{"formula": "Au2CsF8K", "sg": "Imm2", "xc": "HISS+SOC", "remark": "without LO-TO splitting", "highest optical phonon frequency at Γ [cm⁻¹]": 629}
{"formula": "Ga3V2", "sg": "C2/m", "xc": "PBEsol", "remark": "without LO-TO splitting", "highest optical phonon frequency at Γ [cm⁻¹]": 284}
{"formula": "AlC2Mo2W", "sg": "P63/mmc", "xc": "SevenNet-0 (machine-learned potential)", "remark": "without LO-TO splitting", "highest optical phonon frequency at Γ [cm⁻¹]": 586}
{"formula": "RuCuAl4", "sg": "R-3m", "xc": "HSE06", "remark": "without LO-TO splitting", "highest optical phonon frequency at Γ [cm⁻¹]": 323}
{"formula": "NiAs-type PtSn", "case": "biaxially strained by +1.6% in the (11-20) plane", "xc": "PET-OMAD-S (machine-learned potential)", "remark": "without LO-TO splitting", "highest optical phonon frequency at Γ [cm⁻¹]": 170}
{"formula": "Ba2GeSiZn2", "sg": "P-6m2", "case": "cell parameters taken from Ba2Zn2SiSn", "xc": "PBEsol", "remark": "without LO-TO splitting", "highest optical phonon frequency at Γ [cm⁻¹]": 218}
{"formula": "Mo2NiPtTi8", "sg": "I4/mmm", "case": "biaxially strained by +0.75% in the (100) plane", "xc": "EAM (force field)", "remark": "without LO-TO splitting", "highest optical phonon frequency at Γ [cm⁻¹]": 290}
{"formula": "B2In2PSb3", "sg": "P3m1", "xc": "r2SCAN", "remark": "without LO-TO splitting", "highest optical phonon frequency at Γ [cm⁻¹]": 633}
{"formula": "AgAuTi", "sg": "I4mm", "xc": "BEEF-vdW", "remark": "without LO-TO splitting", "highest optical phonon frequency at Γ [cm⁻¹]": 206}
{"formula": "BaCo2N2Pd2Sr3", "sg": "Fmmm", "xc": "r2SCAN", "remark": "without LO-TO splitting", "highest optical phonon frequency at Γ [cm⁻¹]": 838}
{"formula": "LaMoO6Ra2", "sg": "Fm-3m", "case": "biaxially strained by -1% in the (001) plane", "xc": "PET-MAD-S 1.6 (machine-learned potential)", "remark": "without LO-TO splitting", "highest optical phonon frequency at Γ [cm⁻¹]": 697}
{"formula": "Ca3Al4Sn2", "sg": "P-62m", "xc": "PBEsol", "remark": "without LO-TO splitting", "highest optical phonon frequency at Γ [cm⁻¹]": 264}
{"formula": "MoRhNi", "sg": "P63/mmc", "case": "on the lattice of TaRhNi", "xc": "PET-OMat-S (machine-learned potential)", "remark": "without LO-TO splitting", "highest optical phonon frequency at Γ [cm⁻¹]": 219}
{"formula": "Ca2Au2PSb", "sg": "P3m1", "case": "at 4 GPa", "xc": "PBEsol", "remark": "without LO-TO splitting", "highest optical phonon frequency at Γ [cm⁻¹]": 240}
{"formula": "stannite Cu2GeHgTe4", "xc": "PET-OMAD-S (machine-learned potential)", "remark": "without LO-TO splitting", "highest optical phonon frequency at Γ [cm⁻¹]": 216}
{"formula": "Co2NbRu", "sg": "P4/mmm", "case": "sheared by +3% between the [001] and [110] axes", "xc": "PBEsol", "remark": "without LO-TO splitting", "highest optical phonon frequency at Γ [cm⁻¹]": 249}
{"formula": "CoCrGe", "sg": "P63/mmc", "xc": "r2SCAN", "remark": "without LO-TO splitting", "highest optical phonon frequency at Γ [cm⁻¹]": 309}
{"formula": "CdTe4V2", "sg": "C2/m", "xc": "MACE-MPA-0 (machine-learned potential)", "remark": "without LO-TO splitting", "highest optical phonon frequency at Γ [cm⁻¹]": 215}
{"formula": "BaO9Sr2Zr3", "sg": "P4/mmm", "xc": "PBEsol", "remark": "without LO-TO splitting", "highest optical phonon frequency at Γ [cm⁻¹]": 784}
{"formula": "Hf3Se2", "sg": "I4/mmm", "case": "+1.5% uniaxial deformation along [110]", "xc": "HSE06+D3(BJ)", "remark": "without LO-TO splitting", "highest optical phonon frequency at Γ [cm⁻¹]": 219}
{"formula": "BaBrTe", "sg": "Immm", "xc": "PBEsol", "remark": "without LO-TO splitting", "highest optical phonon frequency at Γ [cm⁻¹]": 173}
{"formula": "MoSeTe", "sg": "Pm", "xc": "r2SCAN+D3(BJ)", "remark": "without LO-TO splitting", "highest optical phonon frequency at Γ [cm⁻¹]": 324}
{"formula": "BaGa3Zn", "sg": "I-4m2", "xc": "PET-MAD-S 1.6 (machine-learned potential)", "remark": "without LO-TO splitting", "highest optical phonon frequency at Γ [cm⁻¹]": 179}
{"formula": "CaCu2O4", "sg": "Pmna", "xc": "r2SCAN", "remark": "without LO-TO splitting", "highest optical phonon frequency at Γ [cm⁻¹]": 708}
{"formula": "Ag2Ga2S3Te", "sg": "C2", "case": "biaxially strained by +3% in the (001) plane", "xc": "HSE06", "remark": "without LO-TO splitting", "highest optical phonon frequency at Γ [cm⁻¹]": 324}
{"formula": "GeHgMg2", "sg": "Fm-3m", "xc": "vdW-DF2", "remark": "without LO-TO splitting", "highest optical phonon frequency at Γ [cm⁻¹]": 147}
{"formula": "S3SbZn", "sg": "C2/m", "xc": "LDA", "remark": "without LO-TO splitting", "highest optical phonon frequency at Γ [cm⁻¹]": 344}
{"formula": "CoCu10Ni", "sg": "I4/mmm", "case": "cell parameters taken from Ir10CoNi", "xc": "PBEsol", "remark": "without LO-TO splitting", "highest optical phonon frequency at Γ [cm⁻¹]": 178}
{"formula": "NiAuAgIn", "sg": "I-4m2", "xc": "r2SCAN", "remark": "doubtful: differences from other cells or methods may come from unequal k-meshes, smearings or other settings; without LO-TO splitting", "highest optical phonon frequency at Γ [cm⁻¹]": 169}
{"formula": "FeGa", "sg": "Pm-3m", "xc": "HSE06", "remark": "without LO-TO splitting", "highest optical phonon frequency at Γ [cm⁻¹]": 158}
{"formula": "Cd2Hg2MgTe5", "sg": "R3m", "xc": "PET-OMat-S+D3(BJ) (machine-learned potential)", "remark": "without LO-TO splitting", "highest optical phonon frequency at Γ [cm⁻¹]": 261}
{"formula": "GeBi4Te7", "sg": "P-3m1", "xc": "LDA", "remark": "without LO-TO splitting", "highest optical phonon frequency at Γ [cm⁻¹]": 151}